Q: What does r²SCAN give for L10 CrPt?
A: The mean interband ε″ (800–2500 nm) is 35.

Task: estimate the r2SCAN+rVV10 result for C₁₃H₁₃NO₂ [Cc, monoclinic].
Answer: electron eff. mass (4° off the (100) normal) 3.8 m0 and electron effective mass in a direction tilted 4 degrees from the c axis 34 m0